First-principles data

Calculations on the adsorbed product of the step O-AlMeCl* + O3 → O-AlCl(CH2-OOOH)* (earlier: AlMe2Cl monomer binds at O-H and loses Me as CH4) on hydroxyl-terminated α-Al2O3(0001) at a bridging OH coverage of 15.3 nm⁻² (coverage 0.73 per nm²) with r2SCAN on r2SCAN+rVV10 geometries (remark: the product may have lower forms) yield a shift of the vacuum level by the adsorbate (relative to the adsorbate-free surface) of 1.30 eV.

With r2SCAN on r2SCAN+rVV10 geometries, we obtain for reacted WCl6 (split into Cl5W (on O and Zr) and Cl (on Zr)) on pristine (-111) facet of m-ZrO2 (coverage 0.75 per nm²) (remark: other products may be lower) a shift of the vacuum level by the adsorbate (relative to the adsorbate-free surface) of 0.38 eV.

With r2SCAN on r2SCAN+rVV10 geometries, we obtain for reacted N2O (split into N2 (with no bond to the surface) and O (on P)) on bare, unpassivated (110) InP (coverage 0.68 per nm²) (remark: other products may be lower) a shift of the vacuum level by the adsorbate (relative to the adsorbate-free surface) of 0.13 eV.

With r2SCAN on r2SCAN+rVV10 geometries, we obtain for intact adsorbed Si2H6 on hydroxylated wurtzite ZnO(0001) (5.6 bridging OH/nm²) (coverage 0.92 per nm²) (remark: the slab has an unscreened polarization field; at best metastable, as a reacted form is lower; a bond of the surface opens) a shift of the vacuum level by the adsorbate (relative to the adsorbate-free surface) of 1.16 eV.

Calculations on the adsorbed product of the step O-H* + TaCl5 → O-TaCl4* + HCl on a-Ta2O5 (4.7 OH/nm²) (coverage 0.79 per nm²) with r2SCAN on r2SCAN+rVV10 geometries (remark: one small patch, and a learned potential made the glass; the surface is metastable, as it has a lower form; the product may have lower forms) yield a shift of the vacuum level by the adsorbate (relative to the adsorbate-free surface) of 0.95 eV.

Calculations on intact adsorbed TaCl5 on F–Si(100)(2×1) with one Si–F bond per dimer atom (coverage 0.85 per nm²) with r2SCAN on r2SCAN+rVV10 geometries yield a shift of the vacuum level by the adsorbate (relative to the adsorbate-free surface) of -0.35 eV.

With r2SCAN on r2SCAN+rVV10 geometries, we obtain for reacted HF (split into F (on Ga) and H (on O)) on β-Ga2O3 (010) surface without adsorbates (coverage 0.73 per nm²) (remark: the surface is metastable, as it has a lower form; other products may be lower) a shift of the vacuum level by the adsorbate (relative to the adsorbate-free surface) of -0.26 eV.

Calculations on the adsorbed product of the step O-Hf(NEtMe)3* + H2S → O-Hf(NEtMe)2(SH)* + HNEtMe (earlier: Hf(NEtMe)4 binds at O-H and loses NEtMe as HNEtMe) on α-cristobalite SiO2(101) with 4.9 single silanols per nm² (coverage 0.61 per nm²) with r2SCAN on r2SCAN+rVV10 geometries (remark: the product may have lower forms) yield a shift of the vacuum level by the adsorbate (relative to the adsorbate-free surface) of -0.13 eV.

Calculations on intact adsorbed InMe3 on Si3N4(10-10) (β phase, NH2: 4.5 nm⁻², NH: 4.5 nm⁻²) (coverage 0.76 per nm²) with r2SCAN on r2SCAN+rVV10 geometries yield a shift of the vacuum level by the adsorbate (relative to the adsorbate-free surface) of 0.51 eV.

With r2SCAN on r2SCAN+rVV10 geometries, we obtain for intact adsorbed acetic acid on bare (11-20) face of 4H-SiC (coverage 0.93 per nm²) (remark: at best metastable, as a reacted form is lower) a shift of the vacuum level by the adsorbate (relative to the adsorbate-free surface) of -0.38 eV.

With r2SCAN on r2SCAN+rVV10 geometries, we obtain for the adsorbed product of the step Ni(CO)4 → Ni(CO)3* + CO on hydroxylated monoclinic HfO2(-111), with 2.3 terminal OH and 2.3 bridging OH per nm² (coverage 0.76 per nm²) (remark: the product may have lower forms) a shift of the vacuum level by the adsorbate (relative to the adsorbate-free surface) of 0.30 eV.

With r2SCAN on r2SCAN+rVV10 geometries, we obtain for the adsorbed product of the step O-AlCl2* + H2O → O-AlCl(OH)* + HCl (earlier: AlCl3 monomer binds at O-H and loses Cl as HCl) on hydroxylated hexagonal La2O3(0001) surface at a coverage of 10.0 OH nm⁻² (coverage 0.83 per nm²) (remark: one of several forms of this termination; the surface is metastable, as it has a lower form; the product may have lower forms) a shift of the vacuum level by the adsorbate (relative to the adsorbate-free surface) of 0.68 eV.

Calculations on reacted RuO4 (split into O2Ru (on Ge and Si), O (on Ge and Si) and O (on Si)) on dimerized (100) surface of Si0.5Ge0.5 with (2×1) periodicity and one chlorine atom adsorbed on each dimer atom (coverage 0.82 per nm²) with r2SCAN on r2SCAN+rVV10 geometries (remark: one random arrangement of the alloy; other products may be lower) yield a shift of the vacuum level by the adsorbate (relative to the adsorbate-free surface) of 0.11 eV.